Calculations on a C atom (bonded to 2 N, and to Si of the surface) of intact adsorbed 1,3-dimethylimidazol-2-ylidene on surface of dried amorphous SiO2, with exposed Si atoms under strain and 1.4 free OH per square nanometre (θ = 0.69 nm⁻²) with PBEsol ΔSCF on r2SCAN+rVV10 geometries (remark: not checked against measurements; one small patch, and a learned potential made the glass; the surface is metastable, as it has a lower form) yield a core-level C 1s binding-energy shift (relative to C bonded to 2 N in gaseous IMe) of 2.23 eV.